Simulation summary

Crystal, Space group, Case, Theory, Remark, Result
gas-phase reactant complex (RC) in which CH3CH(CH3)OH meets Pt(acac)2 ahead of protolytic exchange to Pt(CH3CH(CH3)O)(acac) + Hacac, -, "singlet; Hacac: acetylacetone (enol), acac: acetylacetonate", ωB97M-V//ωB97X-D3(BJ), not checked against measurements, "enthalpy minus the summed enthalpies of the isolated reactants, all at 298 K -34.2 kJ mol⁻¹"
gaseous AlMe(OSiMe3), -, name: methyl(trimethylsiloxo)aluminium, G0W0@ωB97X-D3(BJ)//ωB97X-D3(BJ), not checked against measurements, "binding energy of occupied level 1, counted from the highest, with levels of like energy grouped 7.5 eV; binding energy of occupied level 2, counted from the highest, with levels of like energy grouped 10.5 eV; binding energy of occupied level 3, counted from the highest, with levels of like energy grouped 11.0 eV; binding energy of occupied level 4, counted from the highest, with levels of like energy grouped 11.7 eV; binding energy of occupied level 5, counted from the highest, with levels of like energy grouped 12.3 eV; binding energy of occupied level 6, counted from the highest, with levels of like energy grouped 13.5 eV"
amorphous Ga-Zn oxide (Ga:Zn = 1:2), -, "O atom (bonded to 1 Ga and 3 Zn; 2.88 Å from the defect) at interstitial H (charge -1; as a hydroxyl; nearest metals Ga at 2.3 Å, Zn at 2.4 Å, Zn at 2.6 Å, Zn at 2.7 Å and Zn at 3.0 Å)", DFT (r2SCAN), "not checked against measurements; a learned potential made the glass; metals trap two of the electrons, and in HSE06 such forms are almost never as stable as charge +1; includes a lasting rearrangement of the glass; without the cell's charged background, about 0.2 eV higher per unit of positive charge; with the core hole its sign may differ", "ΔEB(O 1s, initial state) with respect to the pristine-film O average -0.30 eV; change in the atom's initial-state O 1s binding energy on introducing the defect 0.03 eV"
bare Pt(110), -, "recoil ejection of Pt from the surface, kick along the outward normal to the Pt atom, which has 7 Pt-Pt bonds to the surface and is outermost, 0.87 nm² cell at 0 K, one trajectory after a recoil of 6.973 eV", r2SCAN molecular dynamics, -, max. Pt restoring force 2.71 eV/Å; vertical rise Δz of Pt at maximum force 1.01 Å; outgoing angle θ_out measured from the normal as the Pt gets clear of the surface 1 degrees; tangential kinetic energy of the platinum atom as it breaks free of the surface 0.00 eV; total kinetic energy of the slab atoms at the moment the Pt comes clear 0.38 eV; maximum displacement magnitude among slab atoms when the Pt recoil has just cleared the surface 0.27 Å
the aqueous cleavage of the Ti-O bond of Ti(OH)3-OSi(OH)3 (a cluster model of a silicate of Ti) by HCl, -, "3 further explicit waters, etchant at 1 mol/L, its parts already together, a path on which the metal first binds the new group", r2SCAN-D4/SMD//B3LYP-D4, "this method missed its lab check; includes the metal's uptake of water; the metal may hold too few waters; forms with a further bridge, which can be much lower, were left out", "relative Gibbs energy of the pre-reactive complex (25 °C, separated reactants as zero) -32.1 kJ mol⁻¹; Gibbs free energy of the second transition state (H transfer) relative to the separated reactants at 25 °C 6.5 kJ mol⁻¹; relative Gibbs energy ΔG of INT2 (bond uncleaved, incoming non-water group bound to the metal, 25 °C, separated reactants as zero) 4.7 kJ mol⁻¹; relative Gibbs energy of the post-reaction complex (25 °C, separated reactants as zero) -2.6 kJ mol⁻¹"
monoclinic ZrO2, No. 14, "substitutional Fe on the Zr site (FeZr), q = -1, S = 5/2, without phonon–carrier scattering, n_def = 1×10²⁰ cm⁻³", r2SCAN + T-matrix and Boltzmann transport, this method missed its lab check on dopants that give free carriers; leaves out scattering by the defect's spin or reorientation; the host's anharmonic force constants fit less well than usual, mean rate of pure mass-difference scattering of phonons by defects at 1.5 THz 0.074 ns⁻¹; mean rate of pure mass-difference scattering of phonons by defects at 2 THz 0.23 ns⁻¹; mean rate of pure mass-difference scattering of phonons by defects at 3 THz 1.5 ns⁻¹; mean rate of pure mass-difference scattering of phonons by defects at 4 THz 5.1 ns⁻¹; mean rate of pure mass-difference scattering of phonons by defects at 6 THz 21 ns⁻¹; mean rate of pure mass-difference scattering of phonons by defects at 8 THz 23 ns⁻¹
a-InGaZnO4 (6.9 OH/nm²), -, "those unreacted O-H bonds that were held in place (3 per cell) around the step O-H* + WF6 → O-WF5* + HF, supercell cross-section 1.2 nm²", finite-field PBEsol, "not checked against measurements; one small patch, and a learned potential made the glass; the product may have lower forms; each bond is taken as a local mode", "integrated molar absorption coefficient summed over their IR stretching bands (after the step, field normal to the surface) 57 km/mol"
adsorbate-free Al(111) surface, -, "ordered monolayer of the alcohol C8H18O (R-OH → RO* + ½ H2, R = octyl), areal density 4.15 nm⁻², 2-molecule supercell", rev-vdW-DF2, this kind of calculation missed its lab check; such tilts were far too large, average inclination of the tails to the substrate normal 45 degrees